DFT results

Formula & Space group & Functional & non-SOC r2SCAN band gap [eV] \\
\hline
Bi$_2$Ca$_2$Mg & Cmc2$_1$ & DFT-r2SCAN & 0.62 \\
AtFK$_2$ & P4/nmm & DFT-r2SCAN & 4.17 \\
(C6H8N2)(C6Br2F4) & P-1 & DFT-r2SCAN & 3.21 \\
C$_{10}$H$_{10}$Cl$_2$O$_3$ & P2$_1$ & DFT-r2SCAN & 4.13 \\
C$_{14}$H$_{17}$BrCl$_2$N$_2$S & P$\bar{1}$ & DFT-r2SCAN & 3.76 \\
C$_{10}$H$_{11}$ClO$_3$ & Cc & DFT-r2SCAN & 4.20 \\
Ba3Ti3O6(BO3)2 & P-62m & DFT-r2SCAN & 2.64 \\
C$_{12}$H$_{14}$N$_2$O$_6$S & C2/c & DFT-r2SCAN & 4.08 \\
Cs3BaMg2Br9 & P-3m1 & DFT-r2SCAN & 4.50 \\
Li5Pt2H9 & I4/mcm & DFT-r2SCAN & 0.15 \\
Cs2Ti6O13 & C2/m & DFT-r2SCAN & 2.98 \\
C$_{12}$H$_{12}$BiI$_3$N$_2$ & P$\bar{1}$ & DFT-r2SCAN & 2.68 \\
C21H16ClNO & P-1 & DFT-r2SCAN & 2.54 \\
Cs$_2$F$_6$KLu & I4/m & DFT-r2SCAN & 6.36 \\
Fr$_2$S$_3$ & Cmc2$_1$ & DFT-r2SCAN & 1.62 \\
AuFr$_3$S$_2$ & R$\bar{3}$c & DFT-r2SCAN & 2.13 \\
Na3V5O14 & P31m & DFT-r2SCAN & 2.52 \\
CsLiSe & P4/nmm & DFT-r2SCAN & 2.76 \\
C17H15N3O4S & P-1 & DFT-r2SCAN & 2.19 \\
H$_2$K$_3$NO$_3$Ti & P$\bar{1}$ & DFT-r2SCAN & 4.37 \\
α-P$_4$S$_5$ & - & DFT-r2SCAN & 2.53 \\
BiCl$_4$Na & C2/c & DFT-r2SCAN & 4.29 \\
CdOSSr & P6$_3$mc & DFT-r2SCAN & 2.40 \\
MgSO4 & F-43m & DFT-r2SCAN & 6.06 \\